According to RPBE//r²SCAN+rVV10, the etch step (*O)3SiF + HCl(g) → (*O)2SiClF + *OH (HCl breaking the Si-O back bond) on α-cristobalite SiO2(101) with 4.9 NH2 per nm² (1.63 nm² cell) (remark: r2SCAN+rVV10 missed its lab check on barriers; a proton is already shared or passed in the adsorbed state; the surface is metastable, as it has a lower form) has an Ea (from the adsorbed state) of 1.78 eV.
According to HSE06-D3(BJ)//r²SCAN+rVV10, the etch step (*Ge)(*GeH)2GeCl + HF(g) → (*Ge)(*GeH)GeClF + *GeH2 (HF breaking the Ge-Ge chain bond) on Ge(110) with a single hydrogen atom chemisorbed on each first-layer germanium atom (1.36 nm² cell) (remark: r2SCAN+rVV10 missed its lab check on barriers) has an Ea (from the adsorbed state) of 2.60 eV, an ETS (relative to separated reactants) of 2.32 eV and an energy barrier for the reverse reaction of 1.23 eV.
According to HSE06-D3(BJ)//r²SCAN+rVV10 with a CCSD(T) cluster correction, the reaction N-H* + AlMeCl2 → N-AlCl2* + CH4 (first ligand exchange) on (0001)-oriented beta-Si3N4 with surface concentrations of 6.0 NH2/nm2 and 6.0 NH/nm2 (1.50 nm² cell) (remark: r2SCAN+rVV10 missed its lab check on barriers) has an activation energy Ea measured from the adsorbed state of 1.82 eV, an energy of the transition state with respect to the infinitely separated reactants of -0.38 eV and a reverse barrier from the adsorbed products of 1.25 eV.
At the HSE06-D3(BJ)//r²SCAN+rVV10 level, the reaction NH3(g) → NH2* + H* (dissociative adsorption) at two bonded surface atoms (bare C and bare C) on (110) surface of diamond covered with hydrogen except at the reaction site (1.07 nm² cell) (remark: r2SCAN+rVV10 missed its lab check on barriers) shows an Ea from the adsorbed state of 1.16 eV, a TS energy vs. separated reactants of 0.92 eV and an activation energy for the back reaction of 3.06 eV.